DFT results

r2SCAN predicts that Sc2HfN3 [Immm] has a 633 nm reflectivity contrast between light polarizations of 6 points, a mean interband contribution to Im ε between 800 and 2500 nm of 0.7, a spectrally averaged (700–1350 nm) volume-normalised absorption of a small nanosphere in water of 21.8 μm² per μm³ and a spectrally averaged (400–700 nm) volume-normalised absorption of a small nanosphere in water of 21.6 μm² per μm³. r2SCAN predicts that Ca2YC6 [I4/mmm] has a 633 nm reflectivity contrast between light polarizations of 33 points, a mean interband contribution to Im ε between 800 and 2500 nm of 4.7, a spectrally averaged (700–1350 nm) volume-normalised absorption of a small nanosphere in water of 34.9 μm² per μm³ and a spectrally averaged (400–700 nm) volume-normalised absorption of a small nanosphere in water of 9.1 μm² per μm³. r²SCAN+rVV10 predicts that Li7MgCu4Ge3Si [R3m] has a 633 nm reflectivity contrast between light polarizations of 3 points and a redness minus yellowness (a* − b*) of 59. r²SCAN+rVV10 gives Li2Mg4Pd4GeSb3 [Cmm2] a 633 nm reflectivity contrast between light polarizations of 2 points and a redness minus yellowness (a* − b*) of 11. r2SCAN predicts that Li4MgZr15N20 [P4/m] has a 633 nm reflectivity contrast between light polarizations of 0 points, a mean interband contribution to Im ε between 800 and 2500 nm of 2.7, a spectrally averaged (700–1350 nm) volume-normalised absorption of a small nanosphere in water of 31.8 μm² per μm³ and a spectrally averaged (400–700 nm) volume-normalised absorption of a small nanosphere in water of 6.8 μm² per μm³. r2SCAN gives KSrBi2O6 [I-42m] a 633 nm reflectivity contrast between light polarizations of 3 points and a redness minus yellowness (a* − b*) of -1.0. r²SCAN+rVV10 predicts that In3Ta2O6 [P63/mcm] has a 633 nm reflectivity contrast between light polarizations of 60 points. r2SCAN gives Si15C16P [I-43m] a 633 nm reflectivity contrast between light polarizations of 0 points, a mean interband contribution to Im ε between 800 and 2500 nm of 0.0, a spectrally averaged (700–1350 nm) volume-normalised absorption of a small nanosphere in water of 15.5 μm² per μm³ and a spectrally averaged (400–700 nm) volume-normalised absorption of a small nanosphere in water of 1.6 μm² per μm³. r2SCAN gives Y2BiThO4 [P4/mmm] a 633 nm reflectivity contrast between light polarizations of 28 points and a redness minus yellowness (a* − b*) of 43. PBEsol gives PtAu2Al6 [Immm] (wavelength: 633, thickness: 10) a 633 nm reflectivity contrast between light polarizations of 0 points. r²SCAN+rVV10 predicts that ScS [P63/mmc] has a 633 nm reflectivity contrast between light polarizations of 4 points. r2SCAN gives (NH4)4NbW4O15 [P-4] a 633 nm reflectivity contrast between light polarizations of 11 points, a mean interband contribution to Im ε between 800 and 2500 nm of 4.8, a spectrally averaged (700–1350 nm) volume-normalised absorption of a small nanosphere in water of 43.3 μm² per μm³ and a spectrally averaged (400–700 nm) volume-normalised absorption of a small nanosphere in water of 4.6 μm² per μm³. r2SCAN gives spinel LiTi2O4 [Fd-3m] a 633 nm reflectivity contrast between light polarizations of 0 points, a mean interband contribution to Im ε between 800 and 2500 nm of 5.8, a spectrally averaged (700–1350 nm) volume-normalised absorption of a small nanosphere in water of 21.5 μm² per μm³ and a spectrally averaged (400–700 nm) volume-normalised absorption of a small nanosphere in water of 0.8 μm² per μm³. r2SCAN predicts that NaCl-type ZnSe has a 633 nm reflectivity contrast between light polarizations of 0 points, a mean interband contribution to Im ε between 800 and 2500 nm of 0.0, a spectrally averaged (700–1350 nm) volume-normalised absorption of a small nanosphere in water of 0.3 μm² per μm³ and a spectrally averaged (400–700 nm) volume-normalised absorption of a small nanosphere in water of 2.3 μm² per μm³. r2SCAN gives Bi4Sc2In6Ga4O21 [Cm] a 633 nm reflectivity contrast between light polarizations of 12 points, a mean interband contribution to Im ε between 800 and 2500 nm of 1.1, a spectrally averaged (700–1350 nm) volume-normalised absorption of a small nanosphere in water of 28.6 μm² per μm³ and a spectrally averaged (400–700 nm) volume-normalised absorption of a small nanosphere in water of 15.0 μm² per μm³. r2SCAN predicts that Sr3YO4 [I4/mmm] has a 633 nm reflectivity contrast between light polarizations of 30 points, a mean interband contribution to Im ε between 800 and 2500 nm of 1.0, a spectrally averaged (700–1350 nm) volume-normalised absorption of a small nanosphere in water of 51.0 μm² per μm³ and a spectrally averaged (400–700 nm) volume-normalised absorption of a small nanosphere in water of 4.7 μm² per μm³.